First-principles data

formula & symmetry & case & method & result \\
\hline
Cu$_2$RhMg$_3$ & P4/mmm & - & DFT (PBEsol) & frequency of the lowest Γ-point optical mode (negative values denote imaginary frequencies) 106.2 cm-1; phonon resistivity ρ$_{ph}$ perpendicular to c at T = 300 K 7.325 uOhm cm; phonon-limited resistivity along the c axis at 300 K 6.513 uOhm cm; electron-phonon mass enhancement parameter λ 0.251; electron mean free path (EMFP) at 300 K 16.01 nm \\
AlCuNiTi & F$\bar{4}$3m & -1% (001) biaxial strain & HSE12s & frequency of the lowest Γ-point optical mode (negative values denote imaginary frequencies) 134.0 cm-1 \\